DFT results

a-In-Ga-O (cation ratio In:Ga = 1:2), O atom (bonded to 3 Ga; 3.43 Å from the defect) at an O vacancy holding one H (charge -1; as H on metal; the missing O was bonded to 1 In and 3 Ga; nearest metals Ga at 1.7 Å, Ga at 1.9 Å, Ga at 2.2 Å, In at 2.5 Å and Ga at 3.4 Å) | r²SCAN (remark: not checked against measurements; a learned potential made the glass; it may ionize in a larger cell; metals trap two of the electrons, and in HSE06 such forms are almost never as stable as charge +1; without the cell's charged background, about 0.2 eV higher per unit of positive charge; with the core hole its sign may differ) | initial-state O 1s binding-energy shift (relative to its element's mean in the defect-free film): -0.64 eV | initial-state O 1s binding-energy shift (relative to the same atom without the defect): 0.16 eV
amorphous mixed oxide of indium, gallium and zinc in the atomic proportions 2:1:2, O atom (bonded to 2 In and 2 Zn; 3.98 Å from the defect) at an O vacancy holding one H (charge +1; as H on metal; the missing O was bonded to 2 In and 1 Ga; nearest metals In at 2.0 Å, Ga at 2.0 Å, In at 2.1 Å, Ga at 3.2 Å and Zn at 3.6 Å) | r²SCAN (remark: not checked against measurements; a learned potential made the glass; includes a lasting rearrangement of the glass; without the cell's charged background, about 0.2 eV higher per unit of positive charge; with the core hole its sign may differ) | initial-state O 1s binding-energy shift (relative to its element's mean in the defect-free film): -0.19 eV | initial-state O 1s binding-energy shift (relative to the same atom without the defect): 0.20 eV
amorphous mixed oxide of indium, gallium and zinc in the atomic proportions 2:3:1, O atom (bonded to 1 In and 2 Ga; 3.23 Å from the defect) at interstitial H (charge +1; as a hydroxyl; nearest metals Ga at 2.3 Å, Ga at 2.6 Å, In at 2.6 Å, In at 3.0 Å and Ga at 3.0 Å) | r²SCAN (remark: not checked against measurements; a learned potential made the glass; without the cell's charged background, about 0.2 eV higher per unit of positive charge; with the core hole its sign may differ) | initial-state O 1s binding-energy shift (relative to its element's mean in the defect-free film): -0.01 eV | initial-state O 1s binding-energy shift (relative to the same atom without the defect): 0.04 eV
a-Ga-Zn-O (cation ratio Ga:Zn = 5:1), O atom (bonded to 2 Ga and 1 Zn; 3.83 Å from the defect) at interstitial H (charge +1; as a hydroxyl; nearest metals Ga at 2.5 Å, Ga at 2.6 Å, Ga at 3.1 Å, Ga at 3.4 Å and Ga at 3.5 Å) | r²SCAN (remark: not checked against measurements; a learned potential made the glass; without the cell's charged background, about 0.2 eV higher per unit of positive charge; with the core hole its sign may differ) | initial-state O 1s binding-energy shift (relative to its element's mean in the defect-free film): -0.25 eV | initial-state O 1s binding-energy shift (relative to the same atom without the defect): 0.15 eV
a-In-Zn-O (cation ratio In:Zn = 1:3), O atom (bonded to 1 In and 3 Zn; 3.14 Å from the defect) at an O vacancy with one H 3.2 Å away (charge -1; as H on metal; the missing O was bonded to 4 Zn; the metals nearest to the vacant site are Zn at 1.5 Å, Zn at 1.6 Å, Zn at 2.0 Å, Zn at 2.7 Å and Zn at 3.2 Å) | r²SCAN (remark: not checked against measurements; a learned potential made the glass; it may ionize in a larger cell; metals trap two of the electrons, and in HSE06 such forms are almost never as stable as charge +1; without the cell's charged background, about 0.2 eV higher per unit of positive charge; with the core hole its sign may differ) | initial-state O 1s binding-energy shift (relative to its element's mean in the defect-free film): -0.38 eV | initial-state O 1s binding-energy shift (relative to the same atom without the defect): -0.23 eV
amorphous In-Ga-Zn oxide (In:Ga:Zn = 1:1:2), O atom (bonded to 3 In and 1 Zn; 3.48 Å from the defect) at an O vacancy holding one H (charge -1; as H on metal; the missing O was bonded to 1 In, 1 Ga and 2 Zn; nearest metals In at 2.0 Å, Zn at 2.0 Å, Zn at 2.1 Å, Ga at 2.2 Å and Zn at 3.4 Å) | r²SCAN (remark: not checked against measurements; a learned potential made the glass; metals trap two of the electrons, and in HSE06 such forms are almost never as stable as charge +1; without the cell's charged background, about 0.2 eV higher per unit of positive charge; with the core hole its sign may differ) | initial-state O 1s binding-energy shift (relative to its element's mean in the defect-free film): 0.22 eV | initial-state O 1s binding-energy shift (relative to the same atom without the defect): -0.11 eV
amorphous In-Ga oxide (In:Ga = 2:1), O atom (neighbours Ga at 1.79 Å (which has 4 O), In at 2.04 Å (5 O), In at 2.27 Å (4 O); 3.27 Å from the defect) at an O vacancy (charge 0; the missing O was bonded to 2 In and 1 Ga; nearest metals In at 1.7 Å, In at 1.9 Å, Ga at 2.0 Å, In at 3.6 Å and In at 3.8 Å) | r²SCAN (remark: not checked against measurements; a learned potential made the glass; with the core hole its sign may differ) | initial-state O 1s binding-energy shift (relative to its element's mean in the defect-free film): -0.51 eV | initial-state O 1s binding-energy shift (relative to the same atom without the defect): -0.34 eV
low-density amorphous structure of InGaZnO4 at 4.75 grams per cubic centimetre, interstitial H (charge -1; with two electrons trapped on metals) | r²SCAN (remark: not checked against measurements; a learned potential made the glass; without the cell's charged background, about 0.2 eV higher per unit of positive charge; with the core hole its sign may differ; some sites may ionize in a larger cell; some sites aren't minima in HSE06; some sites include a lasting rearrangement of the glass; most sites are probably less stable than at charge +1) | initial-state O 1s binding-energy shift (averaged over the O other than a hydroxyl's within 4 Å of the defect, relative to the same atoms without it, mean over 34 sites): -0.11 eV | initial-state O 1s binding-energy shift (averaged over the O other than a hydroxyl's within 4 Å of the defect, relative to the same atoms without it, lowest of 34 sites): -0.40 eV | initial-state O 1s binding-energy shift (averaged over the O other than a hydroxyl's within 4 Å of the defect, relative to the same atoms without it, highest of 34 sites): 0.23 eV